Simulation summary

Crystal & System & Theory & Isotropic ¹⁴N hfcc [MHz] & Dipolar hyperfine coupling T of ¹⁴N (A∥ = A_iso + 2T) [MHz] & e²Qq/h (¹⁴N) [MHz] & Voronoi spin population of the atom [electrons] \\
\hline
AlN & (Ti(Al)–Zr(Al)) defect complex, charge +1, spin 1/2, about Cs symmetry, nucleus: N with 3 Al at 1.88 to 1.93 Å, 1 Ti at 2.05 Å and 1 Zr at 2.87 Å, 2.05 Å from the atom with the most spin & PBEsol on HSE06 geometries & -2.65 & 1.77 & -0.51 & 0.044 \\